DFT results

compound	space group	method	average DOS within approximately ±0.4 eV of the Fermi level [states/eV per atom]
In6Al7	R-3m	optB86b-vdW	0.402